Calculated properties

Crystal & Symmetry & System & Functional & Result \\
\hline
hexagonal Pd5Ca & P6/mmm & -1.6% (0001) biaxial strain & DFT (PBEsol) & lowest zone-center optical phonon frequency (negative if imaginary) 43.18 cm^-1 \\
orthorhombic lithium aluminate (LiAlO2) & Cmmm & - & SevenNet-l3i5 (machine-learned potential) & lowest zone-center optical phonon frequency (negative if imaginary) 103.2 cm^-1 \\
BiSbSe3 & R3m & - & r²SCAN+D3(BJ) & lowest zone-center optical phonon frequency (negative if imaginary) 45.58 cm^-1 \\
CdSn2As2 & R-3m & - & PET-MAD-S 1.6 (machine-learned potential) & lowest zone-center optical phonon frequency (negative if imaginary) 59.76 cm^-1 \\
monoclinic ordered SnS1.25Se0.75 & Cm & - & PET-OMat-S (machine-learned potential) & lowest zone-center optical phonon frequency (negative if imaginary) 57.73 cm^-1 \\
MgSn3O4 & P4mm & - & MACE-MPA-0+D3(BJ) (machine-learned potential) & lowest zone-center optical phonon frequency (negative if imaginary) 32.97 cm^-1 \\
LaSc4InN6 & C2/m & - & MACE-MPA-0+D3(BJ) (machine-learned potential) & lowest zone-center optical phonon frequency (negative if imaginary) 97.48 cm^-1 \\
orthorhombic Re4V & Fmmm & - & DFT (PBE) & lowest zone-center optical phonon frequency (negative if imaginary) -92.43 cm^-1 \\
rhombohedral ZrAl2BaO6 & R32 & P = 2 GPa & rigid-ion Morse (force field) & lowest zone-center optical phonon frequency (negative if imaginary) -231.4 cm^-1 \\
LuYO3 & P3m1 & - & DFT (PBE) & lowest zone-center optical phonon frequency (negative if imaginary) 116.4 cm^-1; orientationally averaged electronic relative permittivity εr,∞ 4.360; directionally averaged long-wavelength refractive index 2.088; linear birefringence (e-ray index minus o-ray index) -0.043 \\
trigonal Hg2Mg2Se3Te & P3m1 & - & PET-MAD-S 1.6 (machine-learned potential) & lowest zone-center optical phonon frequency (negative if imaginary) 19.54 cm^-1 \\
tetrataenite (FeNi) & - & P = 10 GPa & DFT (PBEsol) & lowest zone-center optical phonon frequency (negative if imaginary) 228.6 cm^-1 \\
rhombohedral ZnCaSeTe & R3m & - & PET-OMat-S (machine-learned potential) & lowest zone-center optical phonon frequency (negative if imaginary) 35.36 cm^-1 \\
monoclinic ordered Ge0.25Si0.75 & P2/m & -0.5% axial strain in the [100] direction & Tersoff (force field) & lowest zone-center optical phonon frequency (negative if imaginary) 134.0 cm^-1 \\
tetragonal SnTaSr2O6 & P4/mmm & - & MACE-MPA-0 (machine-learned potential) & lowest zone-center optical phonon frequency (negative if imaginary) 11.45 cm^-1 \\
cubic Ti2Ni & Fm-3m & - & DFT (PBEsol) & lowest zone-center optical phonon frequency (negative if imaginary) 228.2 cm^-1 \\
trigonal ordered Sn0.5Si0.5C & P3m1 & - & DFT-LDA & lowest zone-center optical phonon frequency (negative if imaginary) 93.71 cm^-1 \\
hexagonal tantalum phosphide (TaP) & P-6m2 & - & DFT (PBEsol) & lowest zone-center optical phonon frequency (negative if imaginary) 347.1 cm^-1 \\
NiSi2 & Fm-3m & +1.5% biaxial strain in the (001) plane & GFN1-xTB (tight binding) & lowest zone-center optical phonon frequency (negative if imaginary) 160.8 cm^-1 \\
trigonal WTiC & P3m1 & P = 10 GPa & RPBE & lowest zone-center optical phonon frequency (negative if imaginary) 185.0 cm^-1 \\
ThAl2 & P6/mmm & - & DFT (PBEsol) & lowest zone-center optical phonon frequency (negative if imaginary) 149.7 cm^-1 \\
tetragonal lead metastannate (PbSnO3) & P4mm & - & PET-OMAD-S (machine-learned potential) & lowest zone-center optical phonon frequency (negative if imaginary) -63.55 cm^-1 \\
rutile tin dioxide & - & -1% (110) biaxial strain & DFT (r2SCAN) & lowest zone-center optical phonon frequency (negative if imaginary) 105.2 cm^-1 \\
rhombohedral InGa6Sb7 & R3m & - & PET-MAD-S 1.6 (machine-learned potential) & lowest zone-center optical phonon frequency (negative if imaginary) 24.26 cm^-1 \\